Calculated properties

SrV3O7(121) (No. 59) was studied in r2SCAN+U, where its surface energy equals 0.8 J m⁻².
Within an optimally tuned hybrid (PBE-based), rutile SnO2 (P42/mnm) is found to have a tuned short-range Fock exchange fraction α of 25.4 % and a spread of the WF selected for tuning of 0.88 Å².
Co_Pd in Sm2MgPdO6 (No. 14) was studied in the study of a defect (r2SCAN, against HSE06's band edges), where its mid-gap defect formation energy in the most favourable chemical-potential limit equals 0.28 eV.
Ba2Ru7O18 (P-1) was studied in DFT-r2SCAN, where its mass density equals 6.46 g/cc, its energy above the convex hull of competing phases equals -4 meV per atom and its cohesive energy equals 5.19 eV per atom.
ZrGe2O6 (No. 136) was studied in r2SCAN+rVV10, where its calculated E_gap equals 3.2 eV.
SrZnOTe(10-10) (No. 186) (atoms: as cut) was studied in HSE06, as a correction to r2SCAN+rVV10, where its HSE06 ionisation potential (IP) equals 4.74 eV and its electron affinity χ calculated with HSE06 equals 1.68 eV.
Within r2SCAN+DMFT at 300 K with a fixed double counting, Co13Ir2 (No. 2) (double counting: fixed, kelvin: 300) is found to have a magnetic-ion share of the DMFT DOS at the gap edge where that share is smaller (0 if gapless or if a wide band sets the gap) of 0.00 %.
Within DFT-r2SCAN, Ta3NbC4 (No. 65) is found to have a rigidity modulus of 228 GPa and a modulus of elasticity of 557 GPa.
Within r2SCAN+rVV10, cubic BaCl2 is found to have a ΔE_f of -3.0 eV per atom. As measured, BaCl2 (α, PbCl2 type, Pnma) has a formation enthalpy of -859.4 kJ/mol (298 K).
Within DFT-r2SCAN, Cu2Al2TeSe3 (C2) is found to have a ΔE_f of -0.7 eV per atom.
LiMg14AlO16 (Pmmm) was studied in DFT-r2SCAN, where its mass density equals 3.57 g/cc, its energy above the convex hull of competing phases equals 19 meV per atom and its cohesive energy equals 5.28 eV per atom.
Within r2SCAN+rVV10, the (01-1) surface of Cu2InAlSeS3 (P1) is found to have a surface energy of 0.7 J m⁻².